DFT results

Formula & Symmetry & Case & Theory & Remark & Result \\
\hline
Nb$_4$IrRhAl$_6$ & P$\bar{3}$m1, trigonal & - & PET-OMat-S (machine-learned potential) & - & volume 15.7 Å³ per atom \\
Mn6Ga5Al & Cmmm & (010) surface, 17.1 Å film & PBEsol & - & magnetic moment 1.24 μB per atom \\
TiNb & - & (110) film, about 14 Å thick, with Zn for the outermost Nb & HSE06 & - & density of states within about 0.2 eV of the Fermi level 1.125 states/eV per atom \\
LaCo$_2$(11$\bar{2}$0) & P6/mmm, hexagonal & film thickness 7.8 Å & HSE06 & doubtful: the cells may be in different spin or electronic states, so their differences needn't come from the stated change & density of states within about 0.2 eV of the Fermi level 0.365 states/eV per atom; spin polarisation near the Fermi level 39.69 %; largest spin moment on one atom 1.999 μB \\
Mg$_2$Hf$_2$Ti & I4/mmm, tetragonal & V$_\text{Hf}$[0], supercell size: 25 atoms, reference: pure elements & r2SCAN & - & formation energy 2.19 eV \\
AgIn$_3$(11$\bar{2}$0) & P$\bar{6}$m2, hexagonal & film thickness 9.7 Å & AM05 & doubtful: the cells may differ in a second way, such as a distortion that only some of them made, so their differences needn't come from the stated change & work function 3.75 eV \\
Bi3S4 & R-3m & sheet, 1 layer & optB86b-vdW & doubtful & work function 4.94 eV \\
CsBr$_2$ & I4/mmm, tetragonal & - & PET-MAD-S 1.6 (machine-learned potential) & - & formation energy -1.54 eV per atom \\